Calculated properties

the aqueous cleavage of the Si-O bond of Si(OH)3-OCH3 (a cluster model of deposited SiO2) by HF with H3O⁺, 3 further explicit waters, etchant at 1 mol/L, its parts already together, associative path
functional: ωB97M-V/SMD//B3LYP-D4
remark: this method missed its lab check
gas-phase electronic part of the Gibbs energy barrier at 25 °C: -50.3 kJ/mol
continuum solvation part of the Gibbs energy barrier at 25 °C: 36.1 kJ/mol
zero-point part of the Gibbs energy barrier at 25 °C: 13.9 kJ/mol
thermal enthalpy part of the Gibbs energy barrier at 25 °C: -2.7 kJ/mol
entropic (-TΔS) part of the Gibbs energy barrier at 25 °C: 58.9 kJ/mol

the aqueous cleavage of the Si-N bond of Si(NHSiH3)3-NH2 (a cluster model of silicon nitride) by H2O2 (keeping its O-O bond), 3 further explicit waters, etchant at 1 mol/L, associative path
functional: ωB97M-V/SMD//B3LYP-D4
remark: this method missed its lab check; ωB97M-V's Si-N barriers are far below those from measured etch rates
gas-phase electronic part of the Gibbs energy barrier at 25 °C: -38.8 kJ/mol
continuum solvation part of the Gibbs energy barrier at 25 °C: 25.1 kJ/mol
zero-point part of the Gibbs energy barrier at 25 °C: 11.7 kJ/mol
thermal enthalpy part of the Gibbs energy barrier at 25 °C: -2.1 kJ/mol
entropic (-TΔS) part of the Gibbs energy barrier at 25 °C: 58.1 kJ/mol

reaction in which HO2⁻ in water oxidizes the silicon–silicon bond of the Si model cluster SiH(SiH3)F-SiH3, 1 M etchant, +3 explicit H2O, multi-step oxidation
functional: ωB97M-V/SMD//B3LYP-D4
remark: this method missed its lab check; rough, as its top isn't a saddle
gas-phase electronic part of the Gibbs energy barrier at 25 °C: 66.1 kJ/mol
continuum solvation part of the Gibbs energy barrier at 25 °C: -21.6 kJ/mol
zero-point part of the Gibbs energy barrier at 25 °C: -7.5 kJ/mol
thermal enthalpy part of the Gibbs energy barrier at 25 °C: 0.6 kJ/mol
entropic (-TΔS) part of the Gibbs energy barrier at 25 °C: -1.7 kJ/mol